First-principles data

monoclinic HfO2 (P2_1/c, no. 14), interstitial nitrogen atom next to an interstitial nitrogen atom
functional: DFT-HSE06
remark: the host may rearrange around N_i–N_i(-4); N_i–N_i(-4) may not be converged
total magnetic moment in charge state -4: 0 μ_B